At the optB86b-vdW level, FeSi-type TcSi shows an electronic DOS in a window of about ±0.4 eV centered on the Fermi energy of 0.694 states/eV per atom. According to HSE12s, Cu_Ta (site 2 of 2) in monoclinic tantalum triselenide (TaSe3) [P2_1/m] (on 1 of 8 sublattice sites) has an electronic DOS in a window of about ±0.4 eV centered on the Fermi energy of 0.120 states/eV per atom. According to r2SCAN+rVV10, Fe_W in rhombohedral WTi2VC4 [R-3m] (on 1 of 4 sublattice sites) has an electronic DOS in a window of about ±0.4 eV centered on the Fermi energy of 0.340 states/eV per atom. According to DFT-r2SCAN, N_Si^{0} in hexagonal Ti4AuSiN2 [P-6m2] (32-atom supercell) has an electronic DOS in a window of about ±0.4 eV centered on the Fermi energy of 0.446 states/eV per atom. At the r2SCAN+D3(BJ) level, W_Se^{0} (site 3 of 4) in hexagonal ordered NbW0.5Mo0.5Se4 [P-6m2] (36-atom supercell) shows an electronic DOS in a window of about ±0.4 eV centered on the Fermi energy of 0.318 states/eV per atom. According to DFT-r2SCAN, monoclinic TiPtCoCu [P2_1/m] (remark: doubtful: the average over energy may be far from the value at the Fermi level itself, and can even change the other way) has an electronic DOS in a window of about ±0.4 eV centered on the Fermi energy of 0.723 states/eV per atom. According to DFT-r2SCAN, hexagonal Hf6AlAs2 [P-62m] has an electronic DOS in a window of about ±0.4 eV centered on the Fermi energy of 0.324 states/eV per atom, a Voigt–Reuss–Hill shear modulus of 74.91 GPa, an E_Hill of 189.7 GPa, a C11 of 243.5 GPa, a C12 of 94.97 GPa and a C13 of 90.66 GPa. At the DFT-PBEsol level, tetragonal ScRhAu2 [I4/mmm] shows an electronic DOS in a window of about ±0.4 eV centered on the Fermi energy of 0.512 states/eV per atom. At the BEEF-vdW level, Hf_Ti in tetragonal TiNb2Mo5 [I4/mmm] (on 1 of 4 sublattice sites) shows an electronic DOS in a window of about ±0.4 eV centered on the Fermi energy of 0.795 states/eV per atom. According to DFT-PBEsol, Ni_Si^{0} in tetragonal CaCoNiSi2 [I-4m2] (25-atom supercell) has an electronic DOS in a window of about ±0.4 eV centered on the Fermi energy of 0.666 states/eV per atom. According to r2SCAN+rVV10, H_i^{0} in tetragonal CrPt6Au [P4/mmm] (32-atom supercell) has an electronic DOS in a window of about ±0.4 eV centered on the Fermi energy of 1.001 states/eV per atom, a spin polarization near the Fermi level of 26.81 %, a net spin magnetisation per cell of 11.17 μ_B and a largest local magnetic moment (spin contribution) of 2.921 μ_B. According to mBEEF, V4NiPd2 [Cmmm] has an electronic DOS in a window of about ±0.4 eV centered on the Fermi energy of 1.067 states/eV per atom. According to r2SCAN+rVV10, a neutral Y vacancy (site 3 of 3) in SrY3Zn4 [P4/mmm] (32-atom cell) has an electronic DOS in a window of about ±0.4 eV centered on the Fermi energy of 0.631 states/eV per atom. According to DFT-r2SCAN, tetragonal YHf2Rh3 [P4/mmm] has an electronic DOS in a window of about ±0.4 eV centered on the Fermi energy of 0.663 states/eV per atom. At the DFT-PBEsol level, V_C^{0} (next to 3 Nb and 3 W) in hexagonal Nb2WAlC2 [P6_3mc] (48-atom supercell) shows an electronic DOS in a window of about ±0.4 eV centered on the Fermi energy of 0.376 states/eV per atom. According to r2SCAN+SOC, V_Ag^{0} (site 4 of 7) in orthorhombic AuAg12Sn3 [Amm2] (32-atom supercell) has an electronic DOS in a window of about ±0.4 eV centered on the Fermi energy of 0.287 states/eV per atom.